Relaxed structures from a DFT study of SiH3(NMe2) adsorbed on fluorinated bixbyite Y2O3(111), with 9.3 F per nm²

They can include metastable forms and reference structures, such as a clean host or a free molecule. Learned potentials proposed many of the starting structures, and made any amorphous part.

A slab (C2F18H9NO63SiY48), relaxed in r2SCAN+rVV10 with the first 40 atoms held:
142
Lattice="14.9658 0 0 -7.4829 12.9608 0 0 0 29" pbc="T T F"
O -0.028 6.558 5
O -1.793 9.699 5
O 1.81 9.658 5.001
O 3.585 6.307 5.317
O -3.818 6.697 5.316
O 0.222 12.912 5.317
O 9.199 3.11 5.449
O 7.665 6.412 5.45
O 10.955 0.029 5.457
O 5.573 3.434 5.451
O 2.027 3.454 5.459
O 9.457 9.473 5.458
Y 7.277 2.026 5.811
Y 9.565 5.29 5.811
Y 5.596 5.64 5.811
Y -0.003 8.639 5.75
Y -1.866 5.791 5.893
Y 3.393 8.45 5.894
Y -1.538 11.675 5.894
Y 11.103 2.109 6.04
Y 3.754 2.286 6.041
Y 1.62 5.535 6.039
Y 7.582 8.562 6.041
Y -3.504 8.785 6.039
Y 1.873 11.597 6.039
Y 0.318 2.337 6.259
Y -5.621 11.512 6.259
Y 5.294 12.068 6.259
O 1.976 0.774 6.368
O 13.301 1.325 6.368
O 7.161 10.857 6.368
O 5.379 0.816 6.641
O 11.563 4.25 6.64
O 5.496 7.889 6.642
O -0.355 4.382 6.806
O 3.86 10.463 6.805
O -3.515 11.072 6.805
O -1.696 7.598 7.076
O 1.743 7.694 7.076
O -0.058 10.624 7.076
O 7.543 2.289 7.983
O 5.678 5.309 7.969
O 9.23 5.393 7.978
O 11.066 1.89 8.209
O 3.563 2.444 8.222
O 7.799 8.625 8.212
O 2.049 12.121 8.329
O 0.31 2.211 8.432
O 1.977 5.153 8.351
O -4.036 8.647 8.35
O -5.745 11.558 8.424
O 5.405 12.136 8.425
Y 11.039 4.177 8.825
Y 5.823 7.452 8.816
Y 2.045 0.865 8.886
Y 5.577 1.321 8.917
Y 13.187 1.346 8.871
Y 7.198 10.748 8.858
Y 0.017 4.366 9.019
Y -3.709 10.76 8.997
Y 3.683 10.784 8.986
Y 9.121 1.189 9.106
Y 3.938 4.469 9.126
Y 9.365 7.296 9.124
Y 7.485 4.313 9.15
Y 1.849 7.307 9.191
Y -2.102 7.7 9.193
Y 0.235 10.923 9.182
O -3.535 12.903 9.632
O 7.256 0.04 9.736
O -1.969 3.468 9.696
O -0.197 6.542 9.697
O 1.91 9.542 9.682
O 5.455 9.514 9.659
O -1.722 9.844 9.679
F 7.478 12.954 9.726
O 11.294 6.216 9.834
O 3.914 6.685 9.805
O 5.677 3.296 9.896
O 9.347 3.312 9.95
O 7.424 6.412 9.954
O 12.968 1.012 11.191
O 1.873 1.199 11.238
O 7.569 10.711 11.196
O 0.178 4.243 11.344
O -3.91 10.657 11.297
O 3.733 11.019 11.267
O 9.444 0.947 11.36
O 3.569 4.298 11.38
O 9.388 7.705 11.363
O 5.574 1.139 11.533
O 1.819 7.497 11.475
O -1.955 7.663 11.506
O 0.096 10.847 11.497
F 5.672 7.574 11.597
O 7.487 4.28 11.684
F 11.206 4.253 11.675
Y 3.726 0.022 11.834
Y 5.6 9.818 11.816
Y -1.752 3.167 11.88
Y -0.061 6.488 11.938
Y 1.903 9.707 11.936
Y -1.845 9.8 11.928
Y 0.007 0.018 11.98
Y 7.404 0.025 11.962
Y 5.533 3.246 12.042
Y 3.661 6.451 11.996
Y -3.739 6.562 12.02
Y 9.289 3.13 12.089
Y 7.562 6.426 12.086
Y 11.222 0 12.26
Y 9.327 9.738 12.25
Y 1.837 3.246 12.441
F -1.868 5.336 12.911
F 3.814 8.729 12.896
F -0.005 8.654 13.025
F -1.994 11.841 12.976
F 5.642 11.789 12.967
F -5.619 11.915 12.968
O -0.139 2.058 13.106
F 3.731 2.149 13.148
F 11.273 2.144 13.125
F 5.504 5.486 13.06
F 9.439 5.504 13.089
F 7.436 8.667 13.103
F 7.629 2.002 13.169
F 1.896 5.497 13.152
F -3.844 8.637 13.229
F 2.023 11.816 13.229
H 14.775 0.089 14.263
H -0.542 4.276 14.529
Si 0.413 1.518 14.643
H 1.769 0.875 14.755
N 1.258 3.209 14.843
C 0.294 4.239 15.231
H 0.76 5.228 15.258
H 3.084 2.454 15.558
C 2.351 3.219 15.811
H 2.85 4.195 15.817
H -0.433 1.628 15.874
H -0.125 4.032 16.227
H 1.99 3.029 16.834

A slab (C2F18H9NO63SiY48), relaxed in r2SCAN+rVV10 with the first 40 atoms held:
142
Lattice="14.9658 0 0 -7.4829 12.9608 0 0 0 29" pbc="T T F"
O -0.028 6.558 5
O -1.793 9.699 5
O 1.81 9.658 5.001
O 3.585 6.307 5.317
O -3.818 6.697 5.316
O 0.222 12.912 5.317
O 9.199 3.11 5.449
O 7.665 6.412 5.45
O 10.955 0.029 5.457
O 5.573 3.434 5.451
O 2.027 3.454 5.459
O 9.457 9.473 5.458
Y 7.277 2.026 5.811
Y 9.565 5.29 5.811
Y 5.596 5.64 5.811
Y -0.003 8.639 5.75
Y -1.866 5.791 5.893
Y 3.393 8.45 5.894
Y -1.538 11.675 5.894
Y 11.103 2.109 6.04
Y 3.754 2.286 6.041
Y 1.62 5.535 6.039
Y 7.582 8.562 6.041
Y -3.504 8.785 6.039
Y 1.873 11.597 6.039
Y 0.318 2.337 6.259
Y -5.621 11.512 6.259
Y 5.294 12.068 6.259
O 1.976 0.774 6.368
O 13.301 1.325 6.368
O 7.161 10.857 6.368
O 5.379 0.816 6.641
O 11.563 4.25 6.64
O 5.496 7.889 6.642
O -0.355 4.382 6.806
O 3.86 10.463 6.805
O -3.515 11.072 6.805
O -1.696 7.598 7.076
O 1.743 7.694 7.076
O -0.058 10.624 7.076
O 7.543 2.288 7.977
O 5.676 5.314 7.968
O 9.23 5.4 7.977
O 11.063 1.888 8.204
O 3.566 2.447 8.217
O 7.797 8.628 8.21
O -4.035 8.646 8.349
O 2.057 12.105 8.329
O 0.312 2.212 8.429
O 1.976 5.151 8.358
O -5.748 11.557 8.421
O 5.405 12.14 8.427
Y 11.038 4.178 8.828
Y 5.82 7.453 8.819
Y 7.196 10.745 8.847
Y 2.056 0.868 8.854
Y 5.587 1.317 8.912
Y 13.175 1.365 8.869
Y 0.012 4.358 9.034
Y -3.71 10.757 8.992
Y 3.692 10.781 8.992
Y 9.119 1.178 9.088
Y 7.49 4.319 9.143
Y 3.942 4.468 9.127
Y 9.363 7.302 9.124
Y 1.85 7.296 9.199
Y -2.102 7.695 9.198
Y 0.242 10.903 9.179
O -3.533 12.898 9.605
O 7.257 0.014 9.705
F 14.958 0.01 9.701
O -1.978 3.48 9.693
O -0.196 6.533 9.713
O 1.928 9.532 9.7
O 5.466 9.514 9.672
O -1.73 9.846 9.683
O 11.284 6.221 9.841
O 3.917 6.677 9.818
O 5.686 3.299 9.883
O 9.343 3.299 9.937
O 7.422 6.42 9.951
O 12.959 1.029 11.197
O 1.889 1.193 11.204
O 7.575 10.744 11.182
O 9.425 0.913 11.325
O -3.925 10.693 11.31
O 3.77 11.017 11.291
O 0.183 4.209 11.369
O 3.587 4.276 11.384
O 9.375 7.738 11.361
O 5.59 1.127 11.465
O 1.823 7.475 11.496
O -1.957 7.678 11.5
O 0.101 10.832 11.494
F 5.671 7.587 11.616
F 11.178 4.246 11.69
O 7.49 4.295 11.666
Y 3.751 0.022 11.8
Y 5.617 9.835 11.829
Y 7.407 0.011 11.933
Y 0.015 0.06 11.899
Y -1.768 3.183 11.936
Y 1.909 9.691 11.948
Y -1.844 9.798 11.932
Y 5.561 3.232 12.024
Y 3.663 6.431 12.011
Y -0.064 6.464 11.958
Y -3.743 6.572 12.023
Y 9.276 3.111 12.073
Y 7.558 6.432 12.083
Y 9.319 9.758 12.25
Y 11.211 0.006 12.263
Y 1.881 3.182 12.434
F -1.903 5.391 12.848
F 3.82 8.733 12.908
F -0.003 8.653 13.029
F -1.99 11.857 12.968
F 5.748 11.871 13.02
F -5.711 11.965 13.03
O -0.095 1.98 13.125
F 7.581 2.003 13.13
F 3.789 2.083 13.095
F 11.081 2.083 13.119
F 5.515 5.477 13.061
F 9.424 5.544 13.09
F 7.426 8.716 13.111
F 1.917 5.435 13.176
F -3.844 8.668 13.223
F 2.028 11.8 13.227
H 13.111 2.96 14.218
H 1.688 0.681 14.598
Si -0.319 2.824 14.607
H -0.213 4.332 14.556
N 1.562 2.778 14.849
C 2.015 1.458 15.291
H 3.106 1.415 15.354
H 1.71 4.764 15.528
C 2.047 3.768 15.808
H 3.144 3.766 15.837
H -0.639 2.144 15.904
H 1.605 1.213 16.282
H 1.69 3.552 16.826

A slab (C2F18H9NO63SiY48), relaxed in r2SCAN+rVV10 with the first 40 atoms held:
142
Lattice="14.9658 0 0 -7.4829 12.9608 0 0 0 29" pbc="T T F"
O -0.028 6.558 5
O -1.793 9.699 5
O 1.81 9.658 5.001
O 3.585 6.307 5.317
O -3.818 6.697 5.316
O 0.222 12.912 5.317
O 9.199 3.11 5.449
O 7.665 6.412 5.45
O 10.955 0.029 5.457
O 5.573 3.434 5.451
O 2.027 3.454 5.459
O 9.457 9.473 5.458
Y 7.277 2.026 5.811
Y 9.565 5.29 5.811
Y 5.596 5.64 5.811
Y -0.003 8.639 5.75
Y -1.866 5.791 5.893
Y 3.393 8.45 5.894
Y -1.538 11.675 5.894
Y 11.103 2.109 6.04
Y 3.754 2.286 6.041
Y 1.62 5.535 6.039
Y 7.582 8.562 6.041
Y -3.504 8.785 6.039
Y 1.873 11.597 6.039
Y 0.318 2.337 6.259
Y -5.621 11.512 6.259
Y 5.294 12.068 6.259
O 1.976 0.774 6.368
O 13.301 1.325 6.368
O 7.161 10.857 6.368
O 5.379 0.816 6.641
O 11.563 4.25 6.64
O 5.496 7.889 6.642
O -0.355 4.382 6.806
O 3.86 10.463 6.805
O -3.515 11.072 6.805
O -1.696 7.598 7.076
O 1.743 7.694 7.076
O -0.058 10.624 7.076
O 7.544 2.289 7.983
O 5.676 5.31 7.972
O 9.227 5.397 7.979
O 11.06 1.892 8.205
O 3.567 2.445 8.219
O 7.796 8.624 8.212
O -4.037 8.645 8.349
O 2.053 12.116 8.333
O 0.313 2.212 8.431
O 1.979 5.154 8.352
O -5.745 11.556 8.422
O 5.408 12.134 8.423
Y 11.035 4.181 8.824
Y 5.82 7.451 8.819
Y 2.054 0.865 8.867
Y 5.584 1.319 8.912
Y 13.179 1.352 8.865
Y 7.2 10.744 8.856
Y 0.016 4.367 9.02
Y -3.709 10.756 8.994
Y 3.69 10.785 8.991
Y 9.121 1.186 9.105
Y 3.936 4.466 9.132
Y 9.363 7.299 9.129
Y 7.483 4.316 9.152
Y 1.853 7.305 9.194
Y -2.104 7.696 9.194
Y 0.239 10.916 9.183
O -3.524 12.896 9.613
O 7.257 0.031 9.73
O -1.974 3.475 9.689
O -0.195 6.55 9.692
O 1.921 9.539 9.694
O 5.46 9.512 9.671
O -1.724 9.84 9.684
F 7.478 12.959 9.716
O 11.287 6.22 9.84
O 3.916 6.677 9.818
O 5.678 3.295 9.897
O 9.344 3.311 9.95
O 7.421 6.417 9.96
O 12.933 1.006 11.159
O 1.894 1.189 11.199
O 7.581 10.715 11.191
O 0.178 4.257 11.332
O -3.917 10.668 11.301
O 3.755 11.02 11.285
O 9.436 0.939 11.354
O 3.564 4.279 11.387
O 9.386 7.718 11.372
O 5.58 1.136 11.523
O 1.821 7.484 11.489
O -1.957 7.657 11.509
O 0.099 10.84 11.496
F 5.666 7.578 11.619
O 7.478 4.285 11.685
F 11.189 4.276 11.684
Y 3.739 0.015 11.81
Y 5.612 9.828 11.828
Y 0.022 0.056 11.936
Y -1.768 3.172 11.88
Y -0.064 6.477 11.935
Y 1.909 9.702 11.945
Y -1.842 9.795 11.931
Y 7.41 0.019 11.958
Y 5.528 3.238 12.04
Y 3.654 6.43 12.008
Y -3.744 6.567 12.028
Y 9.282 3.128 12.087
Y 7.555 6.428 12.091
Y 11.224 0.01 12.258
Y 9.325 9.751 12.256
Y 1.802 3.193 12.434
F -1.849 5.327 12.934
F 3.814 8.733 12.906
O -0.148 2.045 12.969
F -0.005 8.656 13.027
F -1.993 11.839 12.974
F 5.709 11.844 12.992
F -5.633 11.963 12.999
F 3.703 2.093 13.136
F 11.226 2.15 13.095
F 5.496 5.475 13.072
F 9.426 5.521 13.099
F 7.433 8.689 13.113
F 7.619 2 13.165
F 1.881 5.445 13.175
F -3.836 8.653 13.23
F 2.02 11.813 13.224
H 0.073 0.26 14.445
Si -0.155 1.739 14.766
H 13.392 2.255 14.83
H -0.1 4.579 14.826
N 1.253 2.942 14.868
H 2.727 1.521 15.392
C 0.686 4.167 15.465
H 1.462 4.925 15.582
C 2.335 2.475 15.746
H 3.154 3.201 15.743
H -0.07 1.472 16.274
H 0.248 3.954 16.45
H 1.983 2.345 16.776
